crystal	space group	functional	first-stage gravimetric H2 release capacity [%]
SrCeH4	P4/mmm	DFT-r2SCAN	0.87